DFT results

Task: estimate the PBEsol result for Ag substituting for Ni in Ti2Pt2NiCuAl2 (space group P-4m2) (1 in 4).
Answer: energy of substitution 0.90 eV

Q: What does LDA give for S substituting for Sb (site 3 of 3) in InAl5As3Sb3 (space group P3m1) (1 in 9)?
A: The energy of substitution is -0.67 eV.

Task: estimate the PBEsol result for Pt substituting for Ni (8-fold site) in Ti3Ni4 (space group R-3) (1 in 16).
Answer: energy of substitution -0.65 eV

Q: What does rev-vdW-DF2 give for Pb substituting for Bi (site 2 of 2) in GeBi4Se7 (space group P-3m1) (1 in 12)?
A: The energy of substitution is 0.30 eV.

Task: estimate the HSE06 result for an arsenic substitutional on niobium in anti-NiAs-type NbN (substitution level 1/24).
Answer: energy of substitution 5.73 eV

Q: What does rev-vdW-DF2 give for a copper substitutional on iron in FeB4 (space group Pnnm) (substitution level 1/8) (remark: doubtful: it includes the strain energy of another functional's geometry)?
A: The energy of substitution is 3.18 eV.

Q: What does PBEsol give for Sn substituting for Ga (site 1 of 2) in In3Ga2Al3As8 (space group Cm) (1 in 6) (remark: doubtful)?
A: The energy of substitution is 0.84 eV.

Q: What does PBEsol give for Sb substituting for Ge in MnGaGe (space group P4/nmm) (1 in 8)?
A: The energy of substitution is 0.72 eV.

Q: What does PBEsol give for a bismuth substitutional on silicon (6-fold site) in benitoite-type BaSi4O9 (substitution level 1/8) (remark: doubtful: two programs disagree under PBEsol)?
A: The energy of substitution is 6.45 eV.

Q: What does r2SCAN+rVV10 give for a calcium substitutional on magnesium in K2Mg2AsBi (space group P4mm) (substitution level 1/8)?
A: The energy of substitution is -0.54 eV.

Q: What does r2SCAN+SOC give for As substituting for Te (site 1 of 4) in Hf3S2Te4 (space group P3m1) (1 in 16) (remark: doubtful: it includes the strain energy of another functional's geometry)?
A: The energy of substitution is 0.63 eV.

Q: What does PBEsol give for a nickel substitutional on aluminum in Al6Ge5 (space group R-3c) (substitution level 1/24)?
A: The energy of substitution is 0.48 eV.

Q: What does HSE06 give for Fe substituting for Ir in La2IrPd (space group Fm-3m) (1 in 8) (remark: doubtful: the run may have ended in a false, metastable or unconverged electronic or spin state)?
A: The energy of substitution is 2.54 eV.

Task: estimate the PBEsol result for a selenium substitutional on sulfur in Nb2SC MAX phase (substitution level 1/8).
Answer: energy of substitution 0.82 eV

Task: estimate the LDA result for a vanadium substitutional on platinum in L12 PtCu3 (substitution level 1/8) (remark: doubtful: it includes the strain energy of another functional's geometry).
Answer: energy of substitution 1.64 eV

Task: estimate the optPBE-vdW result for a cobalt substitutional on magnesium in Mg6Si2N (space group Fm-3m) (substitution level 1/48) (remark: doubtful: it includes the strain energy of another functional's geometry).
Answer: energy of substitution 1.05 eV

Task: estimate the MACE-MPA-0+D3(BJ) (machine-learned potential) result for a selenium substitutional on tellurium in HgZnSTe (space group P63mc) (substitution level 1/8).
Answer: energy of substitution -0.42 eV

Task: estimate the MACE-MPA-0 (machine-learned potential) result for H substituting for O in double perovskite Sr2AlTaO6 (space group Fm-3m) (1 in 24).
Answer: energy of substitution 4.62 eV

Q: What does r2SCAN give for a palladium substitutional on titanium in rock-salt TiN (substitution level 1/27)?
A: The energy of substitution is 6.16 eV.

Q: What does r2SCAN give for S substituting for O in Ba2FeNbO6 (space group Fm-3m) (1 in 24) (remark: not the ground state)?
A: The energy of substitution is 3.73 eV.

Task: estimate the vdW-DF result for Cl substituting for O (site 3 of 3) in KLaTi2O6 (space group P4/mmm) (1 in 24) (remark: doubtful: it includes the strain energy of another functional's geometry).
Answer: energy of substitution 3.11 eV

Task: estimate the MS-PBEl result for a chlorine substitutional on sulfur in TiS (space group P-6m2) (substitution level 1/27) (remark: doubtful: it includes the strain energy of another functional's geometry).
Answer: energy of substitution 1.64 eV

Q: What does vdW-DF-cx give for P substituting for Sb (site 4 of 5) in Al6AsSb5 (space group Cm) (1 in 30) (remark: doubtful: it includes the strain energy of another functional's geometry)?
A: The energy of substitution is -0.67 eV.

Q: What does r2SCAN give for a bismuth substitutional on germanium (site 2 of 3) in CaGeO3 wollastonite (substitution level 1/6)?
A: The energy of substitution is 3.99 eV.

Task: estimate the r2SCAN+SOC result for an arsenic substitutional on germanium (4-fold site) in La2Ni4AgGe3 (space group C222) (substitution level 1/9) (remark: doubtful: it includes the strain energy of another functional's geometry).
Answer: energy of substitution -0.72 eV

Task: estimate the HSE06 result for an antimony substitutional on silicon (site 3 of 3) in Nb5Si3 (space group Fmmm) (substitution level 1/12).
Answer: energy of substitution 2.71 eV

Task: estimate the PBEsol result for an iron substitutional on ruthenium in SrRu2GeP (space group I4mm) (substitution level 1/10).
Answer: energy of substitution 0.48 eV

Task: estimate the HSE06 result for a vanadium substitutional on titanium in LaTiAlGe2 (space group I-4m2) (substitution level 1/5).
Answer: energy of substitution 0.24 eV

Task: estimate the LDA result for a cesium substitutional on barium (8-fold site) in Ba3SiO5 (space group I4/mcm) (substitution level 1/12) (remark: doubtful: it includes the strain energy of another functional's geometry).
Answer: energy of substitution 4.12 eV

Task: estimate the r2SCAN+D3(BJ) result for a selenium substitutional on iodine (site 2 of 5) in NbI5 (space group P21/c) (substitution level 1/20).
Answer: energy of substitution 1.29 eV

Q: What does OFR2 give for a tungsten substitutional on ruthenium (next to 2 Al, 2 Rh, 4 Ru and 6 Ti) in Ti2Ru3RhAl2 (space group Pmm2) (substitution level 1/12) (remark: doubtful: it includes the strain energy of another functional's geometry)?
A: The energy of substitution is 2.40 eV.

Q: What does HSE06 give for a platinum substitutional on bismuth (next to 3 S) in sulphotsumoite (Bi3Te2S) (substitution level 1/18) (remark: doubtful: it includes the strain energy of another functional's geometry)?
A: The energy of substitution is 1.41 eV.